[PBEsol] ZnLiSeCl (#160): VRH shear modulus G = 15.18 GPa, aggregate Young's modulus Y (VRH) = 40.26 GPa, elastic stiffness constant C11 = 78.12 GPa, elastic stiffness constant C12 = 34.62 GPa, elastic stiffness constant C13 = 20.87 GPa
[rVV10] In2AsPSe8 (#1): VRH shear modulus G = 7.99 GPa, aggregate Young's modulus Y (VRH) = 21.58 GPa, Poisson's ratio (Hill) = 0.351
[MACE-MPA-0 (machine-learned potential)] Cs2Na2OIBr (I4mm): VRH shear modulus G = 5.09 GPa, aggregate Young's modulus Y (VRH) = 13.74 GPa, elastic stiffness constant C11 = 27.68 GPa, elastic stiffness constant C12 = 21.10 GPa, elastic stiffness constant C13 = 3.77 GPa, elastic stiffness constant C33 = 27.99 GPa
[SevenNet-0 (machine-learned potential)] ordered Sr0.25Ca0.75S (#166): VRH shear modulus G = 30.10 GPa, aggregate Young's modulus Y (VRH) = 76.56 GPa, elastic stiffness constant C11 = 93.77 GPa, elastic stiffness constant C12 = 34.55 GPa, elastic stiffness constant C13 = 38.78 GPa, elastic stiffness constant C33 = 91.32 GPa
[PET-OMAD-S+D3(BJ) (machine-learned potential)] InGaS2 (Cm) (remark: doubtful: it relaxed to a cell whose proportions differ from the given one's by over 8%): VRH shear modulus G = 26.18 GPa, aggregate Young's modulus Y (VRH) = 66.84 GPa, Poisson's ratio (Hill) = 0.277
[PET-MAD-S 1.6 (machine-learned potential)] WZrSi (#46): VRH shear modulus G = 96.99 GPa, aggregate Young's modulus Y (VRH) = 245.7 GPa, Poisson's ratio (Hill) = 0.266, longitudinal wave speed c_L in a polycrystal = 5.476 km s⁻¹, polycrystalline transverse sound velocity = 3.090 km s⁻¹, Debye temperature from elastic constants = 401.8 K
[N12] ZnRbAs (#129): VRH shear modulus G = 13.38 GPa, aggregate Young's modulus Y (VRH) = 30.90 GPa, elastic stiffness constant C11 = 60.53 GPa, elastic stiffness constant C12 = 11.40 GPa, elastic stiffness constant C13 = 7.92 GPa, elastic stiffness constant C33 = 9.33 GPa
[PBEsol+SOC] NaIBr6 (#148): VRH shear modulus G = 5.13 GPa, aggregate Young's modulus Y (VRH) = 13.53 GPa, elastic stiffness constant C11 = 20.87 GPa, elastic stiffness constant C12 = 8.16 GPa, elastic stiffness constant C13 = 8.07 GPa